Calculated properties

diamond cubic silicon, O interstitial neighboring a Pt substitutional, charge +1, spin 1/2, about Cs symmetry, nucleus: Si with 4 Si at 2.35 to 2.37 Å, 4.01 Å from the atom with the most spin, mean of 2 alike; DD-PBE0 on HSE06 geometries (remark: probably depends on the cell's size; the isotropic part lacks core polarization); ²⁹Si isotropic hyperfine coupling constant: -11.4 MHz; ²⁹Si dipolar hyperfine coupling T (A∥ = a<sub>iso</sub> + 2T): -3.87 MHz